First-principles data

optB88-vdW//rev-vdW-DF2 gives the elementary step SiCH₃* + * → CH₃* + Si* on Mo(110) (remark: the same calculation in rev-vdW-DF2 missed its lab check) an activation barrier from the adsorbed reactant of 1.23 eV.